rev-vdW-DF2 run on Rh(C2H4)2Cp adsorbed on Rh(111) precovered with 5.7 NH per nm², in-plane cell area 1.57 nm² (remark: this method missed its lab check on clean surfaces; it binds differently on the clean surface) finished: ΔE_ads relative to the clean surface (positive = weaker adsorption) = 0.54 eV